When AsIrO₆Rh [P3̄1c] is calculated with r2SCAN, the sizes of spin moments (with spin-orbit coupling, Ir) is 0.19 μB.
When RbTlIrF6 [P-31c] is calculated with r2SCAN, the sizes of spin moments (with spin-orbit coupling, Ir) is 0.03 μB.
When CaF₆Ir [Fm3̄m] is calculated with r2SCAN, the sizes of spin moments (with spin-orbit coupling, Ir) is 0.00 μB and the net spin moment (with spin-orbit coupling) is 0.01 μB per formula unit.
When Cl₆GeMnTl [P312] is calculated with r2SCAN+U+rVV10, the sizes of spin moments (with spin-orbit coupling, Mn) is 4.46 μB and the sizes of spin moments (with spin-orbit coupling, Ge) is 0.24 μB.
We ran r2SCAN+U+rVV10 on Br₈Cs₂Hg₂Ni [C2/m] and found that its sizes of spin moments (with spin-orbit coupling, Ni) is 1.65 μB.
When Ba2HfIrO6 [Fm-3m] is calculated with r2SCAN, the sizes of spin moments (with spin-orbit coupling, Ir) is 0.07 μB and the net spin moment (with spin-orbit coupling) is 0.15 μB per formula unit.
When Ir₃K₂O₉ [I23] is calculated with r2SCAN, the sizes of spin moments (with spin-orbit coupling, Ir) is 0.27 μB.
When Ag₂IrO₄ [C2/m] is calculated with r2SCAN, the sizes of spin moments (with spin-orbit coupling, Ir) is 0.20 μB.